First-principles data

## tetragonal Al2TiCd [P4/mmm, No. 123]
rev-vdW-DF2 results
DOS within ~0.4 eV of EF: 0.395 states/eV per atom

## tetragonal Pd3TaMg2 [P4/mmm, No. 123]
LDA results
DOS within ~0.4 eV of EF: 0.457 states/eV per atom

## MgLuAu2Zn2 [P-3m1]
LDA results
DOS within ~0.4 eV of EF: 0.423 states/eV per atom

## orthorhombic SnIr2Ge [Pbcm, No. 57], (2+2) SL
PBEsol results
DOS within ~0.4 eV of EF: 0.368 states/eV per atom

## rhombohedral Sn2Mo3V3 [R32, No. 155], (1+1) SL
PBEsol+SOC results
DOS within ~0.4 eV of EF: 0.599 states/eV per atom

## Ba2CrWNi2As4 [C222], 1 + 1 superlattice
PBEsol results
DOS within ~0.4 eV of EF: 0.612 states/eV per atom
spin polarisation near the Fermi level: 13.03 %
maximum site-projected spin moment: 2.699 Bohr magnetons

## cubic GaCo2Ge [Fm-3m, No. 225]
optPBE-vdW results
DOS within ~0.4 eV of EF: 0.547 states/eV per atom
spin polarisation near the Fermi level: 10.57 %
maximum site-projected spin moment: 0.638 Bohr magnetons

## tetragonal CoRhMo2 [P4/mmm, No. 123]
BEEF-vdW results
DOS within ~0.4 eV of EF: 0.822 states/eV per atom

## orthorhombic Y2La2GePTe2 [Cmmm, No. 65], (1+1) SL
r2SCAN results
DOS within ~0.4 eV of EF: 0.279 states/eV per atom

## Nb2SiC [P63/mmc]
LDA results
DOS within ~0.4 eV of EF: 0.383 states/eV per atom

## tetragonal AgFeY2 [P4/mmm, No. 123]
LDA (VWN) results
DOS within ~0.4 eV of EF: 0.771 states/eV per atom
maximum site-projected spin moment: 0.000 Bohr magnetons

## orthorhombic In3AsSb2 [F222, No. 22]
PBEsol results
DOS within ~0.4 eV of EF: 0.415 states/eV per atom

## cubic In2Rh [Fm-3m, No. 225]
PBEsol results
DOS within ~0.4 eV of EF: 0.498 states/eV per atom

## tetragonal AlWNbTa [P4mm, No. 99], (1+1) SL
r2SCAN results
DOS within ~0.4 eV of EF: 0.572 states/eV per atom

## NbMoCN [P-3m1], 2 + 2 superlattice
PBEsol results
DOS within ~0.4 eV of EF: 0.527 states/eV per atom

## tetragonal GaOs4 [I4/m, No. 87]
optB86b-vdW results
DOS within ~0.4 eV of EF: 0.976 states/eV per atom

## orthorhombic Y2Cd5Mg5 [Pmma, No. 51], (2+2) SL
vdW-DF-cx results
DOS within ~0.4 eV of EF: 0.526 states/eV per atom

## monoclinic AlSnGaNi2 [P2/m, No. 10], (1+1) SL
LDA results
DOS within ~0.4 eV of EF: 0.261 states/eV per atom

## rhombohedral Nb3Hf3Si2 [R32, No. 155], (1+1) SL
LDA results
DOS within ~0.4 eV of EF: 1.164 states/eV per atom

## trigonal Ga2CuNi3TiHf [P3m1, No. 156], (2+2) SL
r2SCAN-L results
DOS within ~0.4 eV of EF: 0.537 states/eV per atom

## tetragonal Ni2Pt4CoMnFe4 [P4mm, No. 99], (1+1) SL
r2SCAN results
DOS within ~0.4 eV of EF: 0.695 states/eV per atom
spin polarisation near the Fermi level: -58.71 %
maximum site-projected spin moment: 3.854 Bohr magnetons

## rhombohedral TiSeS [R3m, No. 160], (2+2) SL
rev-vdW-DF2 results
DOS within ~0.4 eV of EF: 0.341 states/eV per atom

## V3Cr3Sn2 [R-3], 2 + 2 superlattice
r2SCAN results
DOS within ~0.4 eV of EF: 0.690 states/eV per atom

## Ti2WAl2Ga [C2/m]
rMS-RPBEl results
DOS within ~0.4 eV of EF: 0.663 states/eV per atom

## Zr4SiGe [P4/mbm], 2 + 2 superlattice
PBEsol results
DOS within ~0.4 eV of EF: 0.569 states/eV per atom
Hill shear modulus: 89.75 GPa
Young's modulus (Voigt–Reuss–Hill average): 219.4 GPa
Poisson's ratio (Voigt–Reuss–Hill average): 0.222
longitudinal sound speed in the polycrystalline material: 6.111 km s⁻¹
polycrystalline shear wave velocity: 3.652 km s⁻¹

## orthorhombic FeRu2Sc3 [Cmmm, No. 65]
PBEsol results
DOS within ~0.4 eV of EF: 1.022 states/eV per atom
spin polarisation near the Fermi level: -48.04 %
maximum site-projected spin moment: 1.792 Bohr magnetons

## orthorhombic Cu2CaO3 [Pmmn, No. 59]
LDA+U results
DOS within ~0.4 eV of EF: 0.277 states/eV per atom

## L12 Pt3Sn [Pm-3m]
PBEsol results
DOS within ~0.4 eV of EF: 0.337 states/eV per atom

## NaCl-type ZnS
PBEsol+SOC results
DOS within ~0.4 eV of EF: 0.286 states/eV per atom

## monoclinic Cu2PtAg [P2/c, No. 13], (4+4) SL
mBEEF results
DOS within ~0.4 eV of EF: 0.342 states/eV per atom

## tetragonal ZnCoFeSi [P4/mmm, No. 123], (1+1) SL
WC results
DOS within ~0.4 eV of EF: 0.952 states/eV per atom

## cubic AlV4W [F-43m, No. 216]
r2SCAN results
DOS within ~0.4 eV of EF: 1.180 states/eV per atom